Simulation summary

PBEsol predicts that the (010) WTi surface (Cmmm, orthorhombic) (9.0 Å thick film) has an E$_{surf}$ of 2.7 J m⁻².
PET-OMAD-S (machine-learned potential) gives the (100) surface of TaNbC2 (C2/m) (11.1 Å film) an E$_{surf}$ of 3.3 J m⁻².
EAM (force field) predicts that the (111) fcc Ru surface (17.6 Å thick film) has an E$_{surf}$ of 2.7 J m⁻².
LDA gives the (11-20) surface of MgZnO2 (R-3m) (7.6 Å film) (remark: doubtful: it includes the strain energy of another functional's geometry) an E$_{surf}$ of 2.3 J m⁻².
PBE predicts that the (001) surface of RbLiF2 (C2/c) (3.9 Å film) (remark: doubtful: it includes the strain energy of another functional's geometry) has an E$_{surf}$ of 0.4 J m⁻².
r²SCAN gives the (001) surface of rutile-type CaBr2 (P42/mnm) (6.6 Å film) an E$_{surf}$ of 0.4 J m⁻².
PET-OMat-S (machine-learned potential) gives the (010) PtK$_{2}$S$_{2}$ surface (Immm, orthorhombic) (6.9 Å thick film) an E$_{surf}$ of 0.4 J m⁻².
r²SCAN gives the (10-11) surface of B6As (R-3m) (9.7 Å film) (remark: doubtful: it includes the strain energy of another functional's geometry) an E$_{surf}$ of 2.8 J m⁻².